DFT results

zincblende gallium arsenide, Ga on the As site adjacent to Ga on the As site, charge +1, spin 1/2, about Cs symmetry, nucleus: As with 4 Ga at 2.44 to 2.47 Å, 4.18 Å from the atom with the most spin, mean of 2 alike by DD-PBE0 on HSE06 geometries (remark: the ground state is unsure; the isotropic part lacks core polarization) -> isotropic ⁷⁵As hyperfine coupling a 17.7 MHz, axial ⁷⁵As hyperfine coupling b (A∥ = a + 2b) 18.7 MHz
wurtzite GaN (space group P63mc), As on N's site next to P on N's site, charge +1, spin 1/2, about C1 symmetry, nucleus: As with 4 Ga at 2.29 to 2.35 Å, part of the defect and with the most spin by HSE (remark: the isotropic part lacks core polarization; in a test radical the isotropic part was over 25% off the all-electron value) -> isotropic ⁷⁵As hyperfine coupling a 114 MHz, axial ⁷⁵As hyperfine coupling b (A∥ = a + 2b) 129 MHz